WC run on monoclinic Ba7LaBi2Se4 [#6], near configuration finished: mean density of states in a window of roughly ±0.4 eV centred on EF = 0.688 states/eV per atom
OFR2 run on IrRhZnSi [F-43m], neutral Si-on-Ir antisite, 64-atom cell finished: mean density of states in a window of roughly ±0.4 eV centred on EF = 0.449 states/eV per atom
HSE06 run on rhombohedral La8As5S3 [#166] finished: mean density of states in a window of roughly ±0.4 eV centred on EF = 0.278 states/eV per atom, G_VRH = 46.26 GPa, Young's modulus (Voigt–Reuss–Hill average) = 115.1 GPa, elastic stiffness coefficient c11 = 133.9 GPa, elastic stiffness coefficient c12 = 39.14 GPa, elastic stiffness coefficient c13 = 53.08 GPa
r2SCAN+rVV10 run on tetragonal YRu4P2 [#136], Os_Ru, substituted fraction x = 1/16 finished: mean density of states in a window of roughly ±0.4 eV centred on EF = 0.705 states/eV per atom
r2SCAN run on orthorhombic Sc2IrPt [#65], H_i×, calculated in a cell of 32 atoms finished: mean density of states in a window of roughly ±0.4 eV centred on EF = 0.460 states/eV per atom
PBEsol run on YRhAl5 [P4/mmm], Cd substituting for Al (12-fold site), 2.5% Cd (remark: doubtful: the k-mesh, or the interpolation on it, may be too coarse) finished: mean density of states in a window of roughly ±0.4 eV centred on EF = 0.263 states/eV per atom
r2SCAN+rVV10 run on Na2NiH4 [I4/mmm], neutral Li interstitial, 35-atom cell finished: mean density of states in a window of roughly ±0.4 eV centred on EF = 0.163 states/eV per atom
PBEsol run on HfFePdAl [I-4m2], neutral Pd-on-Hf antisite, 32-atom cell finished: mean density of states in a window of roughly ±0.4 eV centred on EF = 0.599 states/eV per atom, total spin magnetic moment of the cell = 0.000 Bohr magnetons, highest spin moment of any atom = 1.617 Bohr magnetons
PBEsol run on hexagonal La5Sb3Br [#193], V_Sb×, calculated in a cell of 36 atoms finished: mean density of states in a window of roughly ±0.4 eV centred on EF = 0.851 states/eV per atom
LDA (VWN) run on hexagonal Ti4GeC2Bi [#187], Bi_Ti× (site 2 of 2), calculated in a cell of 32 atoms finished: mean density of states in a window of roughly ±0.4 eV centred on EF = 0.606 states/eV per atom
r2SCAN run on VWIr2 [P4/mmm], neutral Ir-on-V antisite, 32-atom cell finished: mean density of states in a window of roughly ±0.4 eV centred on EF = 0.659 states/eV per atom
WC run on tetragonal Sc2IrCu [#123], Sc_Ir×, calculated in a cell of 32 atoms finished: mean density of states in a window of roughly ±0.4 eV centred on EF = 0.745 states/eV per atom
HSEsol run on trigonal Hf4In2BN [#164], Al_B, substituted fraction x = 1/4 finished: mean density of states in a window of roughly ±0.4 eV centred on EF = 0.341 states/eV per atom
vdW-DF run on Ta2Nb2MoSe10 [R3m], neutral Se vacancy (site 8 of 10), 45-atom cell finished: mean density of states in a window of roughly ±0.4 eV centred on EF = 0.571 states/eV per atom
r2SCAN run on tetragonal Ta4WCr [#123], V_Cr×, calculated in a cell of 24 atoms finished: mean density of states in a window of roughly ±0.4 eV centred on EF = 0.971 states/eV per atom
r2SCAN run on MgRh2NiN [P4/mmm] finished: mean density of states in a window of roughly ±0.4 eV centred on EF = 0.693 states/eV per atom